Simulation summary

| crystal | symmetry | case | theory | remark | result | measured |
|---|---|---|---|---|---|---|
| Zr₃S₄Se₂ | Cm | - | MN12-SX | - | calculated band gap Eg 1.65 eV | - |
| barium zincate | Cmcm | +3% biaxial strain parallel to (010) | N12-SX | - | calculated direct band gap 3.782 eV | - |
| MgCu₂GeSe₄ | I4̄2m | -1.5% [001] uniaxial strain | r²SCAN | - | average lateral strain 0.559 % | - |
| TiSnS₄ | P3̄m1 | +0.75% biaxial strain parallel to (0001) | HSE06+D3(BJ) | - | calculated band gap Eg 1.24 eV | - |
| AlInGaBAs4 | Pm | - | r²SCAN | - | mean atomic volume 21.6 Å^3/atom | - |
| Hf3SSe2Te3 | P3m1 | -3% biaxial strain in the (0001) plane | r²SCAN | - | average DOS within approximately ±0.2 eV of the Fermi level 0.197 states/eV per atom | - |
| Cd2PbSiPAs3 | P1 | - | r²SCAN | - | highest Gamma-point phonon wavenumber of the calculated cell 431.8 cm-1 | - |
| rock-salt ZrN | Fm-3m | -1.6% biaxial strain in the (111) plane | GGA-PBEsol | - | calculated band gap Eg 0.00 eV | unstrained ZrN (NaCl type, Fm-3m): band gap = 0 eV (a metal, no gap) |
| HfSn₂Te₆ | P3̄m1 | +1% biaxial strain parallel to (0001) | r²SCAN+D3(BJ) | - | out-of-plane strain ε⊥ for the (0001) orientation -1.184 % | - |
| WNb₅ | C2/m | - | r²SCAN | - | average DOS within approximately ±0.2 eV of the Fermi level 1.155 states/eV per atom | - |
| BiRhBr6 | C2 | - | HSE06+D3(BJ) | - | calculated band gap Eg 2.23 eV | - |
| In3Al2P3Sb2 | Imm2 | - | MACE-MPA-0 (machine-learned potential) | - | mean atomic volume 27.1 Å^3/atom | - |
| AgCu₂Al₂ | P3m1 | - | EAM (force field) | - | lowest zone-center optical phonon frequency (negative if imaginary) 97.90 cm-1 | - |
| chalcopyrite AgGaS2 | I-42d | +2.4% uniaxial strain along [110], other dimensions held | HSE | - | ⟨dNN⟩ 2.372 Å; smallest first-neighbour distance of sulfur 2.301 Å; maximum distance from S to its first-shell neighbors 2.614 Å | - |
| NbRuSi | I4mm | - | GGA-PBEsol | - | lowest zone-center optical phonon frequency (negative if imaginary) 170.2 cm-1; phonon-limited in-plane resistivity ρab at 300 K 37.37 μΩ·cm; phonon-limited resistivity along the c axis at 300 K 52.86 μΩ·cm; λep 0.655; electronic MFP λe (T = 300 K) 3.077 nm | - |
| rocksalt silver chloride | - | -0.8% [111] uniaxial strain | HSE | doubtful: the pseudopotential, basis or grid may have caused an error | calculated direct band gap 4.088 eV | unstrained AgCl (Fm-3m): smallest direct gap = 5.15 eV |
| Ag₃ZrF₇ | Cm | lattice parameters set to Ag₃TiF₇ values | PBE0 | - | calculated band gap Eg 4.01 eV | - |
| In₃AlS₆ | Cm | under +2.4% shear between [100] and [010] | CHGNet 0.3.0+D3(BJ) (machine-learned potential) | without LO-TO splitting | top zone-centre optical mode 481 cm-1 | - |
| AgCu₆Si | P6̄m2 | - | TM | - | calculated band gap Eg 0.00 eV | - |
| MgB2SeS3 | Cm | +1.5% biaxial strain in the (100) plane | GGA-PBEsol | without LO-TO splitting | top zone-centre optical mode 764 cm-1 | - |
| Mg₆S₅ | C2/m | - | optB88-vdW | - | hole effective mass (harmonic mean over directions) 0.585 m₀ | - |
| pyrite-type magnesium peroxide | - | - | HSE | - | mean atomic volume 9.4 Å^3/atom | - |
| Ti₃Sn₂S₅Se₅ | P3m1 | pressurized to 6 GPa | r²SCAN+D3(BJ) | - | mean atomic volume 19.7 Å^3/atom | - |
| ilmenite lithium niobate | - | +0.5% biaxial strain parallel to (0001) | r²SCAN | - | energy relative to the unstrained structure 0.567 meV/atom; mean in-plane stress (negative in compression) 1.621 GPa | - |